ordered ZrSiTe0.5Se0.5 (P4mm), S substitutional on Se, 12.5% S substitution
functional: r²SCAN
lattice parameter a: 3.624 Å
length of lattice vector c: 9.528 Å
avg. dopant–NN distance (4 neighbors): 2.681 Å
relative change in mean atomic volume: -0.225 %

Zr2PtS6 (P-3m1), Bi substitutional on Pt, 1/4 substitution
functional: MACE-MPA-0+D3(BJ) (machine-learned potential)
energy of substitution: 0.91 eV

Al6PAs5 (C2)
functional: DD-r2SCANH
calculated widest band gap in the vicinity of the Fermi level: 2.286 eV
calculated gap between the highest occupied and lowest unoccupied levels: 2.286 eV

Ti3NbAl2C2 (P3m1), Hf substitutional on Nb, 1/4 substitution
functional: GGA-PBEsol
average DOS within approximately ±0.4 eV of the Fermi level: 0.396 states/eV per atom